Computed values

We ran r2SCAN+rVV10 on the strontium tin arsenide Sr3Sn2As4 (space group P2_1/c) and found that its energy above the hull (EAH) is 0.0 meV per atom, its cohesive energy (E_coh) is 3.77 eV atom⁻¹, its mass per unit volume is 5.01 g/cm3 and its ΔH_f (incl. SOC) is -0.986 eV atom⁻¹.

We ran r2SCAN meta-GGA on the zinc gallium fluoride ZnGaF5 (space group Immm) and found that its energy above the hull (EAH) is 60 meV per atom, its cohesive energy (E_coh) is 3.95 eV atom⁻¹ and its mass per unit volume is 4.40 g/cm3.